Computed values

- gas-phase reaction MoOBr3 + H2 → Mo(O)HBr2 + HBr: transition-state theory on PBE0-D3(BJ) (remark: not checked against measurements) log10 of the rate per molecule in s⁻¹ under 100 Pa of the co-reactant (200 °C) -6.9, log10 of the rate per molecule in s⁻¹ under 100 Pa of the co-reactant (300 °C) -5.0, log10 of the rate per molecule in s⁻¹ under 100 Pa of the co-reactant (400 °C) -3.6
- shorted capacitor of wurtzite Al0.67Sc0.33N (0001) on Ti-ended TiN(111) and under Ru(0001), 8 cation planes thick, ordered alloy with zigzag chains of the rarer cation, rock-salt TiN and hcp Ru strained to fit the film, abrupt single-domain model: r²SCAN+rVV10 (remark: not checked against measurements) lower principal strain of the bottom electrode to fit the film (positive if tensile) -5.6 %, higher principal strain of the bottom electrode to fit the film (positive if tensile) -5.1 %, lower principal strain of the top electrode to fit the film (positive if tensile) 4.4 %, higher principal strain of the top electrode to fit the film (positive if tensile) 4.9 %
- ZnEt2 on the adsorbate-free Ru(0001) surface, coverage 0.63 per nm², reacted: split into ZnC2H5 (on Ru) and C2H5 (on Ru), 1 Zn-C bond opened: vdW-DF2 shortest bond from adsorbate C to surface Ru 2.24 Å
- Pt (Fm-3m), cleavage on the (111) plane, cut between atomic planes 2.27 Å apart: r²SCAN (remark: not checked against measurements; a lower, probably false magnetic state was set aside) relaxed work of separation (both faces together, in the 1×1 cell) 3.36 J/m², rigid work of separation (both faces together, unrelaxed) 3.37 J/m², peak traction (in rigid separation) 26.7 GPa, opening at the peak traction 0.45 Å, rigid work of separation per broken bond 0.47 eV
- fluorinated m-ZrO2(-111) (18.0 F/nm²) with adsorbed NH3, adsorbed without dissociation, 0.75/nm²: RPA@PBEsol//r²SCAN+rVV10 (remark: not checked against measurements; the surface is metastable, as it has a lower form; a bond of the surface opens) adsorption energy (negative if bound) -1.31 eV
- clean C54 TiSi2(001) surface, Si atom (bonded to N and 3 C) of intact adsorbed SiMe3(NMe2), surface concentration Γ = 0.64 nm⁻²: r²SCAN on r²SCAN+rVV10 geometries (remark: the thin slab distorts; the surface is metastable, as it has a lower form; a bond of the surface opens; the hole is probably overscreened in this small cell) Bader charge of Si (with the core hole, counting its charge) 2.00 e, adsorbate's gain of Bader electrons with the core hole (which overstates the charge transfer) 0.29
- Sc substituting for Al at the coincidence interface of Al3Sc(111) with Si-terminated 3C-SiC(111), lowest-energy site, 1 antisite per 1.16 nm², 4:13 surface-cell coincidence, twist 13.9°, SiC strain 4.1% and 4.1%: r²SCAN (remark: an idealized interface, with no sites tried inside the SiC) shortest Sc-C distance from the antisite atom 2.54 Å, shortest Sc-Si distance from the antisite atom 2.68 Å, shortest Sc-Al distance from the antisite atom 2.77 Å, shortest Sc-Sc distance from the antisite atom 2.99 Å, Bader charge of the Sc antisite atom 1.30 e, Hirshfeld magnetic moment of the Sc antisite atom 0.00 μB
- amorphous HfO2 with 6.7 OH/nm², reaction O-H* + Hf(NMe2)4 → O-Hf(NMe2)3* + HNMe2 (Hf(NMe2)4 = tetrakis(dimethylamido)hafnium) at a full inhibitor layer of (diethylamino)trimethylsilane (bound by SiMe3(NEt2) + H* → SiC3H9* + C4H11N; 2.5 per nm²), 1.19 nm² periodic slab model: rev-vdW-DF2//r²SCAN+rVV10 (remark: not checked against measurements; one patch of a glass that a learned potential made; the top may be a constrained point on the way into the layer) transition-state energy (relative to the separated reactants) 0.88 eV, activation barrier (from the adsorbed state) 1.61 eV, shift of the transition-state energy by the inhibitor (inhibited less uninhibited surface, each at its best site) 2.55 eV
- diamond cubic Si (Fd-3m), Ir(i) center, charge 0, spin 1/2, about Cs symmetry, nucleus: Si with 4 Si at 2.33 to 2.53 Å and 1 Ir at 2.38 Å, 4.69 Å from the atom with the most spin: DD-PBE0 on HSE06 geometries (remark: the isotropic part lacks core polarization) isotropic ²⁹Si hyperfine coupling a -10.3 MHz, axial ²⁹Si hyperfine coupling b (A∥ = a + 2b) -14.6 MHz
- a free-standing (001) film of 6 cation layers cut from θ (C2/m) Al2O3, indexed on a 11.8 × 2.9 × 5.6 Å cell, 2×1 cell, with 1 NH3 taken up on each face per 34 Å² cell: one-shot HSE06 on r²SCAN+rVV10 orbitals and geometries (remark: not checked against measurements; sensitive to the arrangement of H; the k-mesh can miss a band edge) ionisation energy (mean of both faces) 7.47 eV, electron affinity (mean of both faces) 2.07 eV, calculated band gap (counting any surface states) 5.4 eV
- Chevrel phase Mo6LiSe8 (R-3), at the r2SCAN equilibrium geometry: PBEsol + Boltzmann transport with a constant mean free path (remark: the same calculation in r2SCAN missed its lab check; the mean Hall coefficient's sign depends on the scattering that is assumed) ordinary weak-field Hall coefficient at 295 K (negative if electron-like) (field along a) 0.561 ×10⁻¹⁰ m³/C, ordinary weak-field Hall coefficient at 295 K (negative if electron-like) (field along c) -6.45 ×10⁻¹⁰ m³/C, ordinary weak-field Hall coefficient at 295 K (negative if electron-like) (averaged over directions) -1.78 ×10⁻¹⁰ m³/C
- SiCH3(ads) on PtSi(011) (b < a < c setting) with outermost Si layer: rev-vdW-DF2 (remark: this method missed its lab check) formation energy (against CH4(g), SiH4(g) and H2(g)) -0.21 eV